4H-CSi, complex formed by interstitial H and a Sc substitutional on Si, Si site with quasi-cubic stacking, spin magnetic moments of 1 μB in the -1 charge state and 0 μB in the -2 charge state, with the -1 state in a metastable atomic configuration
functional: DD-r2SCAN
remark: one charge is never the lowest (negative U); such values missed their lab check
E_rel (q = -1, from the q = -2 geometry): 0.44 eV
Huang–Rhys factor for lattice relaxation after the charge-state change -2 → -1, evaluated in charge state -1: 8.8
effective phonon energy ħΩ in charge state -1, along the -1/-2 configuration coordinate: 44 meV
E_rel (q = -2, from the q = -1 geometry): 0.72 eV
Huang–Rhys factor for lattice relaxation after the charge-state change -1 → -2, evaluated in charge state -2: 12
effective phonon energy ħΩ in charge state -2, along the -1/-2 configuration coordinate: 58 meV